{"formula": "Mn2Sb3V3O14", "sg": "R-3m", "xc": "PBE+U", "magnetic moment per atom [μ_B/atom]": 0.46}